{"formula": "tetragonal TlS", "sg": "I4/mcm", "xc": "r²SCAN+rVV10", "vibrational free energy (50 K) [meV/atom]": 21, "vibrational free energy (100 K) [meV/atom]": 12, "vibrational free energy (200 K) [meV/atom]": -19, "vibrational free energy (298 K) [meV/atom]": -62, "vibrational free energy (600 K) [meV/atom]": -236, "vibrational free energy (1000 K) [meV/atom]": -526}
{"formula": "monoclinic S6TiZr2", "sg": "C2/m, no. 12", "xc": "r²SCAN+rVV10", "vibrational free energy (50 K) [meV/atom]": 41, "vibrational free energy (100 K) [meV/atom]": 38, "vibrational free energy (200 K) [meV/atom]": 24, "vibrational free energy (298 K) [meV/atom]": -1, "vibrational free energy (600 K) [meV/atom]": -116, "vibrational free energy (1000 K) [meV/atom]": -328}
{"formula": "KF", "sg": "Pm-3m", "xc": "r2SCAN", "vibrational free energy (50 K) [meV/atom]": 30, "vibrational free energy (100 K) [meV/atom]": 27, "vibrational free energy (200 K) [meV/atom]": 8, "vibrational free energy (298 K) [meV/atom]": -21, "vibrational free energy (600 K) [meV/atom]": -154, "vibrational free energy (1000 K) [meV/atom]": -390}
{"formula": "tetragonal Ge3Sn", "sg": "P-4m2, no. 115", "xc": "r2SCAN", "vibrational free energy (50 K) [meV/atom]": 30, "vibrational free energy (100 K) [meV/atom]": 26, "vibrational free energy (200 K) [meV/atom]": 6, "vibrational free energy (298 K) [meV/atom]": -25, "vibrational free energy (600 K) [meV/atom]": -162, "vibrational free energy (1000 K) [meV/atom]": -404}
{"formula": "cubic SnV3", "sg": "Pm-3n, no. 223", "xc": "r2SCAN", "vibrational free energy (50 K) [meV/atom]": 36, "vibrational free energy (100 K) [meV/atom]": 34, "vibrational free energy (200 K) [meV/atom]": 20, "vibrational free energy (298 K) [meV/atom]": -5, "vibrational free energy (600 K) [meV/atom]": -124, "vibrational free energy (1000 K) [meV/atom]": -340}
{"formula": "orthorhombic Ba2CoF6", "sg": "Cmce, no. 64", "xc": "r²SCAN+U", "vibrational free energy (50 K) [meV/atom]": 38, "vibrational free energy (100 K) [meV/atom]": 35, "vibrational free energy (200 K) [meV/atom]": 20, "vibrational free energy (298 K) [meV/atom]": -6, "vibrational free energy (600 K) [meV/atom]": -127, "vibrational free energy (1000 K) [meV/atom]": -346}
{"formula": "monoclinic HLiMnO5S", "sg": "P2_1/c, no. 14", "xc": "r²SCAN+U", "vibrational free energy (50 K) [meV/atom]": 111, "vibrational free energy (100 K) [meV/atom]": 110, "vibrational free energy (200 K) [meV/atom]": 103, "vibrational free energy (298 K) [meV/atom]": 89, "vibrational free energy (600 K) [meV/atom]": 17, "vibrational free energy (1000 K) [meV/atom]": -127}
{"formula": "orthorhombic B6C3Nb7", "sg": "Cmmm, no. 65", "xc": "r2SCAN", "vibrational free energy (50 K) [meV/atom]": 80, "vibrational free energy (100 K) [meV/atom]": 79, "vibrational free energy (200 K) [meV/atom]": 73, "vibrational free energy (298 K) [meV/atom]": 61, "vibrational free energy (600 K) [meV/atom]": -10, "vibrational free energy (1000 K) [meV/atom]": -158}
{"formula": "Ba3CaF8", "sg": "I4/mmm", "xc": "r2SCAN", "vibrational free energy (50 K) [meV/atom]": 36, "vibrational free energy (100 K) [meV/atom]": 33, "vibrational free energy (200 K) [meV/atom]": 17, "vibrational free energy (298 K) [meV/atom]": -10, "vibrational free energy (600 K) [meV/atom]": -133, "vibrational free energy (1000 K) [meV/atom]": -355}
{"formula": "trigonal BaMg2Sb2", "sg": "P-3m1, no. 164", "xc": "r²SCAN+rVV10", "vibrational free energy (50 K) [meV/atom]": 25, "vibrational free energy (100 K) [meV/atom]": 20, "vibrational free energy (200 K) [meV/atom]": -3, "vibrational free energy (298 K) [meV/atom]": -38, "vibrational free energy (600 K) [meV/atom]": -188, "vibrational free energy (1000 K) [meV/atom]": -446}
{"formula": "Ag3AuS2", "sg": "I4132", "xc": "r2SCAN", "vibrational free energy (50 K) [meV/atom]": 20, "vibrational free energy (100 K) [meV/atom]": 12, "vibrational free energy (200 K) [meV/atom]": -19, "vibrational free energy (298 K) [meV/atom]": -61, "vibrational free energy (600 K) [meV/atom]": -234, "vibrational free energy (1000 K) [meV/atom]": -523}
{"formula": "monoclinic Cr2S4Ti", "sg": "C2/m, no. 12", "xc": "r2SCAN", "vibrational free energy (50 K) [meV/atom]": 45, "vibrational free energy (100 K) [meV/atom]": 43, "vibrational free energy (200 K) [meV/atom]": 32, "vibrational free energy (298 K) [meV/atom]": 12, "vibrational free energy (600 K) [meV/atom]": -92, "vibrational free energy (1000 K) [meV/atom]": -288}
{"formula": "β-AlH3", "xc": "r2SCAN", "vibrational free energy (50 K) [meV/atom]": 174, "vibrational free energy (100 K) [meV/atom]": 173, "vibrational free energy (200 K) [meV/atom]": 170, "vibrational free energy (298 K) [meV/atom]": 164, "vibrational free energy (600 K) [meV/atom]": 126, "vibrational free energy (1000 K) [meV/atom]": 36}
{"formula": "orthorhombic Cd4S3Se", "sg": "Pmn2_1, no. 31", "xc": "r²SCAN+rVV10", "vibrational free energy (50 K) [meV/atom]": 29, "vibrational free energy (100 K) [meV/atom]": 23, "vibrational free energy (200 K) [meV/atom]": -1, "vibrational free energy (298 K) [meV/atom]": -35, "vibrational free energy (600 K) [meV/atom]": -184, "vibrational free energy (1000 K) [meV/atom]": -439}
{"formula": "orthorhombic O3Te", "sg": "Pnma, no. 62", "xc": "r2SCAN", "vibrational free energy (50 K) [meV/atom]": 77, "vibrational free energy (100 K) [meV/atom]": 76, "vibrational free energy (200 K) [meV/atom]": 70, "vibrational free energy (298 K) [meV/atom]": 57, "vibrational free energy (600 K) [meV/atom]": -17, "vibrational free energy (1000 K) [meV/atom]": -170}
{"formula": "6H-perovskite Ba3Ir2O9Zn", "xc": "r2SCAN", "vibrational free energy (50 K) [meV/atom]": 52, "vibrational free energy (100 K) [meV/atom]": 49, "vibrational free energy (200 K) [meV/atom]": 36, "vibrational free energy (298 K) [meV/atom]": 14, "vibrational free energy (600 K) [meV/atom]": -93, "vibrational free energy (1000 K) [meV/atom]": -292}
{"formula": "rhombohedral Ca4F10Mn", "sg": "R-3m, no. 166", "xc": "r²SCAN+U", "vibrational free energy (50 K) [meV/atom]": 47, "vibrational free energy (100 K) [meV/atom]": 46, "vibrational free energy (200 K) [meV/atom]": 35, "vibrational free energy (298 K) [meV/atom]": 15, "vibrational free energy (600 K) [meV/atom]": -86, "vibrational free energy (1000 K) [meV/atom]": -279}
{"formula": "rhombohedral Ba3BiO6Sr", "sg": "R-3, no. 148", "xc": "r2SCAN", "vibrational free energy (50 K) [meV/atom]": 39, "vibrational free energy (100 K) [meV/atom]": 35, "vibrational free energy (200 K) [meV/atom]": 17, "vibrational free energy (298 K) [meV/atom]": -10, "vibrational free energy (600 K) [meV/atom]": -136, "vibrational free energy (1000 K) [meV/atom]": -362}
{"formula": "NaHF2", "sg": "Pnnm", "xc": "r2SCAN", "vibrational free energy (50 K) [meV/atom]": 95, "vibrational free energy (100 K) [meV/atom]": 93, "vibrational free energy (200 K) [meV/atom]": 81, "vibrational free energy (298 K) [meV/atom]": 63, "vibrational free energy (600 K) [meV/atom]": -26, "vibrational free energy (1000 K) [meV/atom]": -194}
{"formula": "orthorhombic AlBa3F9", "sg": "Pnma, no. 62", "xc": "r2SCAN", "vibrational free energy (50 K) [meV/atom]": 45, "vibrational free energy (100 K) [meV/atom]": 42, "vibrational free energy (200 K) [meV/atom]": 26, "vibrational free energy (298 K) [meV/atom]": 1, "vibrational free energy (600 K) [meV/atom]": -116, "vibrational free energy (1000 K) [meV/atom]": -328}
{"formula": "α-BBO (B2BaO4)", "xc": "r2SCAN", "vibrational free energy (50 K) [meV/atom]": 104, "vibrational free energy (100 K) [meV/atom]": 102, "vibrational free energy (200 K) [meV/atom]": 92, "vibrational free energy (298 K) [meV/atom]": 75, "vibrational free energy (600 K) [meV/atom]": -5, "vibrational free energy (1000 K) [meV/atom]": -159}
{"formula": "hexagonal BaPd5", "sg": "P6/mmm, no. 191", "xc": "r2SCAN", "vibrational free energy (50 K) [meV/atom]": 21, "vibrational free energy (100 K) [meV/atom]": 15, "vibrational free energy (200 K) [meV/atom]": -12, "vibrational free energy (298 K) [meV/atom]": -50, "vibrational free energy (600 K) [meV/atom]": -210, "vibrational free energy (1000 K) [meV/atom]": -483}
{"formula": "RbTcF8", "sg": "P4/nmm", "xc": "r2SCAN", "vibrational free energy (50 K) [meV/atom]": 56, "vibrational free energy (100 K) [meV/atom]": 51, "vibrational free energy (200 K) [meV/atom]": 34, "vibrational free energy (298 K) [meV/atom]": 9, "vibrational free energy (600 K) [meV/atom]": -105, "vibrational free energy (1000 K) [meV/atom]": -313}
{"formula": "hexagonal Al2P2Sr", "sg": "P6_3/mmc, no. 194", "xc": "r2SCAN", "vibrational free energy (50 K) [meV/atom]": 44, "vibrational free energy (100 K) [meV/atom]": 42, "vibrational free energy (200 K) [meV/atom]": 29, "vibrational free energy (298 K) [meV/atom]": 7, "vibrational free energy (600 K) [meV/atom]": -101, "vibrational free energy (1000 K) [meV/atom]": -304}
{"formula": "trigonal O6Pt2Sr", "sg": "P-31m, no. 162", "xc": "r2SCAN", "vibrational free energy (50 K) [meV/atom]": 66, "vibrational free energy (100 K) [meV/atom]": 63, "vibrational free energy (200 K) [meV/atom]": 53, "vibrational free energy (298 K) [meV/atom]": 34, "vibrational free energy (600 K) [meV/atom]": -57, "vibrational free energy (1000 K) [meV/atom]": -234}
{"formula": "orthorhombic CdCl3K", "sg": "Pnma, no. 62", "xc": "r²SCAN+rVV10", "vibrational free energy (50 K) [meV/atom]": 24, "vibrational free energy (100 K) [meV/atom]": 19, "vibrational free energy (200 K) [meV/atom]": -5, "vibrational free energy (298 K) [meV/atom]": -40, "vibrational free energy (600 K) [meV/atom]": -191, "vibrational free energy (1000 K) [meV/atom]": -451}
{"formula": "monoclinic CoFS", "sg": "P2/m, no. 10", "xc": "r2SCAN", "vibrational free energy (50 K) [meV/atom]": 48, "vibrational free energy (100 K) [meV/atom]": 46, "vibrational free energy (200 K) [meV/atom]": 36, "vibrational free energy (298 K) [meV/atom]": 16, "vibrational free energy (600 K) [meV/atom]": -85, "vibrational free energy (1000 K) [meV/atom]": -276}
{"formula": "rhombohedral FNdO", "xc": "r2SCAN", "vibrational free energy (50 K) [meV/atom]": 51, "vibrational free energy (100 K) [meV/atom]": 49, "vibrational free energy (200 K) [meV/atom]": 38, "vibrational free energy (298 K) [meV/atom]": 18, "vibrational free energy (600 K) [meV/atom]": -83, "vibrational free energy (1000 K) [meV/atom]": -274}
{"formula": "trigonal F6MgNi2", "sg": "P-31m, no. 162", "xc": "r²SCAN+U", "vibrational free energy (50 K) [meV/atom]": 56, "vibrational free energy (100 K) [meV/atom]": 55, "vibrational free energy (200 K) [meV/atom]": 46, "vibrational free energy (298 K) [meV/atom]": 29, "vibrational free energy (600 K) [meV/atom]": -61, "vibrational free energy (1000 K) [meV/atom]": -238}
{"formula": "Ba2Zn2SbAsF2", "sg": "P4mm", "xc": "r2SCAN", "vibrational free energy (50 K) [meV/atom]": 25, "vibrational free energy (100 K) [meV/atom]": 20, "vibrational free energy (200 K) [meV/atom]": -4, "vibrational free energy (298 K) [meV/atom]": -39, "vibrational free energy (600 K) [meV/atom]": -189, "vibrational free energy (1000 K) [meV/atom]": -448}
{"formula": "orthorhombic InS3Sb", "sg": "Pnma, no. 62", "xc": "r²SCAN+rVV10", "vibrational free energy (50 K) [meV/atom]": 33, "vibrational free energy (100 K) [meV/atom]": 29, "vibrational free energy (200 K) [meV/atom]": 9, "vibrational free energy (298 K) [meV/atom]": -21, "vibrational free energy (600 K) [meV/atom]": -155, "vibrational free energy (1000 K) [meV/atom]": -392}
{"formula": "monoclinic Ac2NaTe4Tl", "sg": "P2/m, no. 10", "xc": "r²SCAN+rVV10", "vibrational free energy (50 K) [meV/atom]": 13, "vibrational free energy (100 K) [meV/atom]": 3, "vibrational free energy (200 K) [meV/atom]": -32, "vibrational free energy (298 K) [meV/atom]": -79, "vibrational free energy (600 K) [meV/atom]": -269, "vibrational free energy (1000 K) [meV/atom]": -581}